Calculated properties

[mBEEF] Sc6RhTe2 (P31m, No. 157), neutral Sc_Te, 27-atom cell, from the pure elements (remark: doubtful: it includes the strain energy of another functional's geometry): E_f = 3.4 eV
[DFT-LDA] GaAl2P3 (P3m1, No. 156), neutral Va_P (next to 1 Al and 3 Ga), 24-atom cell, from the pure elements (remark: doubtful): E_f = 3.4 eV
[DFT (PBEsol)] Mg4SnSiO8 (P3m1, No. 156), neutral Li_i, 42-atom cell, from the pure elements: E_f = -0.8 eV
[DFT (r2SCAN)] BaCoSi (P4/nmm, No. 129), neutral Va_Si, 24-atom cell, from the pure elements (remark: doubtful): E_f = 3.4 eV